Task: estimate the DFT (r2SCAN) result for tetragonal tungsten bronze K$_3$W$_5$O$_{15}$.
Answer: largest atomic moment 0.04 μB, magnetisation 0.01 T and size of the spin polarisation at Fermi level 18 %

Task: estimate the DFT (r2SCAN) result for orthorhombic Fe$_2$CoSn (Cmcm).
Answer: largest atomic moment 2.88 μB, magnetisation 1.53 T, size of the spin polarisation at Fermi level 29 % and lead of parallel spins over the best other order 36 meV per magnetic atom

Q: What does DFT (r2SCAN) give for trigonal Sc$_3$Ti$_{13}$C$_8$ (P$\bar{3}$m1)?
A: The largest atomic moment is 0.40 μB, the magnetisation is 0.00 T, the size of the spin polarisation at Fermi level is 0.00 % and the lead of parallel spins over the best other order is -34 meV per magnetic atom.

Q: What does DFT (r2SCAN) give for rhombohedral Tl$_4$Ru$_4$O$_{13}$ (R$\bar{3}$m)?
A: The largest atomic moment is 1.13 μB, the magnetisation is 0.00 T and the size of the spin polarisation at Fermi level is 0.00 %.